Within r2SCAN, Si: the Si(001) surface with 3 O added, structure 6262d9 is found to have a ΔE vs. initial structure of -5.18 eV.